Simulation summary

* bare Mo(110) surface, Mo(CO)6 adsorbed on a full inhibitor layer of pivalic acid (bound by tBuCOOH → C5H9O* + O* + ½ H2; 2.6 per nm²), 1.54 nm² cell: r2SCAN+rVV10 closest O···H contact, O of the molecule to H of an inhibitor 2.51 Å, height of the precursor's Mo relative to the undisturbed layer's topmost non-H atom 2.9 Å, net molecular charge in the adsorbed state (Bader partitioning) -0.03 e
* bare Cu(111) surface, RuO4 adsorbed on a full inhibitor layer of butanoic acid (bound by nPrCOOH → C4H7O2* + ½ H2; 6.1 per nm²), less one molecule per cell,, 1.48 nm² cell: r2SCAN+rVV10 (remark: it binds more strongly between the inhibitors; the adsorbed precursor is ionized, so this holds only at about one per cell) closest O···H contact, O of the molecule to H of an inhibitor 2.39 Å, height of the precursor's Ru relative to the undisturbed layer's topmost non-H atom -0.7 Å, net molecular charge in the adsorbed state (Bader partitioning) -0.59 e
* a-SiO₂ slab with 4.1 surface OH per nm², MoO2Cl2 adsorbed on a full inhibitor layer of butyltrihydroxysilane (bound by Si(nBu)(OH)3 + H* → SiC4H11O2* + H2O; 2.8 per nm²), 1.45 nm² cell: r2SCAN+rVV10 (remark: one patch of a glass that a learned potential made; the slab has a lower form) closest O···H contact, O of the molecule to H of an inhibitor 1.91 Å, closest Mo···O contact, Mo of the molecule to O of an inhibitor 2.26 Å, height of the precursor's Mo relative to the undisturbed layer's topmost non-H atom -2.1 Å, net molecular charge in the adsorbed state (Bader partitioning) -0.12 e
* bare W(110) surface, tricarbonyl(trimethylenemethane)ruthenium adsorbed on a full inhibitor layer of butylphosphonic acid (bound by BuPO3H2 → PC4H10O3* + ½ H2; 5.4 per nm²), less one molecule per cell,, 1.48 nm² cell: r2SCAN+rVV10 (remark: the reference layer relaxed to a lower form) closest O···H contact, O of the molecule to H of an inhibitor 2.52 Å, height of the precursor's Ru relative to the undisturbed layer's topmost non-H atom 1.9 Å, net molecular charge in the adsorbed state (Bader partitioning) -0.06 e
* bare Ru(0001), tricarbonyl(trimethylenemethane)ruthenium adsorbed on a full inhibitor layer of C6H6 (bound by C6H6 → C6H6*; 2.5 per nm²), 1.57 nm² cell: r2SCAN+rVV10 closest O···H contact, O of the molecule to H of an inhibitor 2.51 Å, height of the precursor's Ru relative to the undisturbed layer's topmost non-H atom 3.6 Å, net molecular charge in the adsorbed state (Bader partitioning) -0.03 e
* bare TiN(100), RuO4 adsorbed on a full inhibitor layer of butylamine (bound by BuNH2 → C4H10N* + ½ H2; 5.6 per nm²), less one molecule per cell,, 1.78 nm² cell: r2SCAN+rVV10 (remark: the adsorbed precursor has a lower state, perhaps behind a barrier) closest O···H contact, O of the molecule to H of an inhibitor 1.95 Å, minimum O(molecule)–Ti(surface) distance 1.81 Å, height of the precursor's Ru relative to the undisturbed layer's topmost non-H atom -2.8 Å, net molecular charge in the adsorbed state (Bader partitioning) -1.39 e